According to DFT-r2SCAN, a Ga atom (with a share of the trapped electrons; neighbours O at 1.87, 1.87 and 1.91 Å; nearest metal Ga at 2.41 Å; 1.45 Å from the defect) at an O vacancy (charge 0; the missing O was bonded to 2 Ga and 1 Zn; nearest metals Ga at 1.4 Å, Ga at 1.6 Å, Zn at 2.3 Å, Ga at 2.8 Å and Ga at 3.2 Å) in gallium zinc oxide (amorphous, 5 Ga per 1 Zn) (remark: such values missed their lab check; a learned potential made the glass; the sign means little, as η is near 1) has a quadrupole interaction constant C_Q of the ⁷¹Ga nucleus of 15.3 MHz and an EFG asymmetry parameter η of 0.89.
At the DFT-r2SCAN level, a Ga atom (bonded to 5 O; 3.81 Å from the defect) at interstitial H (charge -1; as a hydroxyl; nearest metals Ga at 2.4 Å, Ga at 2.6 Å, In at 2.7 Å, Ga at 2.9 Å and In at 2.9 Å) in indium gallium oxide (amorphous, 1 In per 2 Ga) (remark: such values missed their lab check; a learned potential made the glass; metals trap two of the electrons, and in HSE06 such forms are almost never as stable as charge +1; includes a lasting rearrangement of the glass) shows a quadrupole interaction constant C_Q of the ⁷¹Ga nucleus of 11.6 MHz and an EFG asymmetry parameter η of 0.86.
According to HSE06 on r²SCAN geometries, a Ga atom (bonded to 4 O; 2.63 Å from the defect) at interstitial H (charge +1; as a hydroxyl; nearest metals Ga at 2.3 Å, Ga at 2.6 Å, In at 2.7 Å, Zn at 3.0 Å and Ga at 3.2 Å) in amorphous mixed oxide of indium, gallium and zinc in the atomic proportions 1:4:1 (remark: such values missed their lab check; a learned potential made the glass) has a quadrupole interaction constant C_Q of the ⁷¹Ga nucleus of -26.5 MHz.
At the HSE06 on r²SCAN geometries level, a Ga atom (bonded to 4 O; to 5 O without the defect; 2.75 Å from the defect) at interstitial H (charge -1; as a hydroxyl; nearest metals Ga at 2.5 Å, Zn at 2.6 Å, Zn at 2.7 Å, Ga at 2.7 Å and Ga at 3.6 Å) in gallium zinc oxide (amorphous, 1 Ga per 1 Zn) (remark: such values missed their lab check; a learned potential made the glass; metals trap two of the electrons; includes a lasting rearrangement of the glass) shows a quadrupole interaction constant C_Q of the ⁷¹Ga nucleus of -4.8 MHz.
At the DFT-r2SCAN level, a Ga atom (bonded to 4 O; 3.76 Å from the defect) at an O vacancy holding one H (charge +1; as H on metal; the missing O was bonded to 1 In and 2 Ga; nearest metals Ga at 1.7 Å, Ga at 1.8 Å, In at 2.6 Å, Ga at 3.3 Å and In at 3.7 Å) in amorphous In-Ga oxide (In:Ga = 1:5) (remark: such values missed their lab check; a learned potential made the glass) shows a quadrupole interaction constant C_Q of the ⁷¹Ga nucleus of 15.9 MHz and an EFG asymmetry parameter η of 0.79.
According to DFT-r2SCAN, a Ga atom (bonded to 4 O; 2.92 Å from the defect) at interstitial H (charge +1; as a hydroxyl; nearest metals Zn at 2.4 Å, Ga at 2.4 Å, Zn at 2.5 Å, Zn at 2.7 Å and Ga at 2.9 Å) in gallium zinc oxide (amorphous, 1 Ga per 2 Zn) (remark: such values missed their lab check; a learned potential made the glass) has a quadrupole interaction constant C_Q of the ⁷¹Ga nucleus of -12.7 MHz and an EFG asymmetry parameter η of 0.68.
According to HSE06 on r²SCAN geometries, a Ga atom (bonded to 5 O at 1.83 to 2.29 Å) in non-crystalline Ga₂O₃ (defect-free quenched configuration #7) (remark: such values missed their lab check; a learned potential made the glass) has a quadrupole interaction constant C_Q of the ⁷¹Ga nucleus of 19.0 MHz.
At the DFT-r2SCAN level, a Ga atom (bonded to 4 O; to 5 O without the defect; 3.39 Å from the defect) at an O vacancy holding one H (charge -1; as H on metal; the missing O was bonded to 1 In and 2 Ga; nearest metals In at 1.5 Å, Ga at 2.1 Å, Ga at 2.1 Å, In at 3.2 Å and Ga at 3.4 Å) in amorphous In-Ga oxide (In:Ga = 2:1) (remark: such values missed their lab check; a learned potential made the glass; the structure isn't a minimum in HSE06; it may ionize in a larger cell; metals trap two of the electrons, and in HSE06 such forms are almost never as stable as charge +1) shows a quadrupole interaction constant C_Q of the ⁷¹Ga nucleus of -17.6 MHz and an EFG asymmetry parameter η of 0.89.
According to HSE06 on r²SCAN geometries, a Ga atom (bonded to 5 O at 1.86 to 2.04 Å) in gallium zinc oxide (amorphous, 2 Ga per 1 Zn) (defect-free quenched configuration #7) (remark: such values missed their lab check; a learned potential made the glass) has a quadrupole interaction constant C_Q of the ⁷¹Ga nucleus of -20.0 MHz.
According to LAK on r²SCAN geometries, a Ga atom (bonded to 4 O; 2.74 Å from the defect) at an O vacancy (charge +2; the missing O was bonded to 4 In; nearest metals In at 2.2 Å, In at 2.4 Å, In at 2.6 Å, Ga at 2.7 Å and In at 2.8 Å) in amorphous mixed oxide of indium, gallium and zinc in the atomic proportions 2:3:1 (remark: such values missed their lab check; a learned potential made the glass) has a quadrupole interaction constant C_Q of the ⁷¹Ga nucleus of 18.7 MHz.
At the LAK on r²SCAN geometries level, a Ga atom (bonded to 5 O; 3.37 Å from the defect) at an O vacancy (charge +2; the missing O was bonded to 2 Ga and 2 Zn; nearest metals Ga at 2.1 Å, Zn at 2.2 Å, Zn at 2.5 Å, Ga at 2.6 Å and Ga at 3.4 Å) in amorphous mixed oxide of indium, gallium and zinc in the atomic proportions 1:2:1 (remark: such values missed their lab check; a learned potential made the glass) shows a quadrupole interaction constant C_Q of the ⁷¹Ga nucleus of 20.9 MHz.
At the DFT-r2SCAN level, a Ga atom (bonded to 4 O at 1.84 to 1.88 Å) in amorphous mixed oxide of indium, gallium and zinc in the atomic proportions 1:3:6 (defect-free quenched configuration #6) (remark: such values missed their lab check; a learned potential made the glass; the sign means little, as η is near 1) shows a quadrupole interaction constant C_Q of the ⁷¹Ga nucleus of 13.9 MHz and an EFG asymmetry parameter η of 0.95.
At the HSE06 on r²SCAN geometries level, a Ga atom (bonded to 4 O; 2.53 Å from the defect) at an O vacancy (charge +2; the missing O was bonded to 1 In, 1 Ga and 1 Zn; nearest metals Zn at 1.8 Å, In at 2.3 Å, Ga at 2.5 Å, Ga at 3.5 Å and In at 4.0 Å) in low-density a-InGaZnO₄ model with ρ = 5.24 g·cm⁻³ (remark: such values missed their lab check; a learned potential made the glass; includes a lasting rearrangement of the glass) shows a quadrupole interaction constant C_Q of the ⁷¹Ga nucleus of -19.4 MHz.
According to LAK on r²SCAN geometries, a Ga atom (bonded to 4 O; 2.89 Å from the defect) at an O vacancy with one H 2.4 Å away (charge -1; as H on metal; the missing O was bonded to 2 In, 1 Ga and 1 Zn; the metals nearest to the vacant site are In at 1.5 Å, In at 1.8 Å, Zn at 2.6 Å, Ga at 2.9 Å and Zn at 3.7 Å) in amorphous mixed oxide of indium, gallium and zinc in the atomic proportions 5:1:3 (remark: such values missed their lab check; a learned potential made the glass; it may ionize in a larger cell; metals trap two of the electrons, and in HSE06 such forms are almost never as stable as charge +1) has a quadrupole interaction constant C_Q of the ⁷¹Ga nucleus of 20.0 MHz.
According to HSE06 on r²SCAN geometries, a Ga atom (neighbours O at 1.81, 1.86 and 1.91 Å; H at 1.54 Å; nearest metal Ga at 2.95 Å; 1.54 Å from the defect) at an O vacancy with one H 3.2 Å away (charge -1; as H on metal; the missing O was bonded to 1 In and 2 Ga; the metals nearest to the vacant site are In at 1.7 Å, Ga at 1.7 Å, Ga at 2.2 Å, Ga at 2.6 Å and Ga at 3.5 Å) in indium gallium oxide (amorphous, 1 In per 1 Ga) (remark: such values missed their lab check; a learned potential made the glass; metals trap two of the electrons, and in HSE06 such forms are almost never as stable as charge +1; includes a lasting rearrangement of the glass) has a quadrupole interaction constant C_Q of the ⁷¹Ga nucleus of -23.9 MHz and an EFG asymmetry parameter η of 0.28.
At the DFT-r2SCAN level, a Ga atom (bonded to 5 O; to 4 O without the defect; 3.54 Å from the defect) at interstitial H (charge -1; as H on metal; nearest metals Ga at 1.6 Å, Zn at 2.3 Å, Zn at 2.4 Å, Ga at 2.7 Å and Zn at 3.1 Å) in amorphous mixed oxide of indium, gallium and zinc in the atomic proportions 1:3:2 (remark: such values missed their lab check; a learned potential made the glass; usually not the lowest form at this charge) shows a quadrupole interaction constant C_Q of the ⁷¹Ga nucleus of -12.6 MHz and an EFG asymmetry parameter η of 0.76.